Calculated properties

According to HSE06 on r2SCAN geometries, an O atom (bonded to 1 Ga and 3 Zn at 1.95 to 2.15 Å) in a-InGaZnO4 (cooling rate 270 K/ps) (non-defective cell, melt-quench realization 5) (remark: such values missed their lab check; a learned potential made the glass) has a NQCC C_Q for ¹⁷O of -3.25 MHz.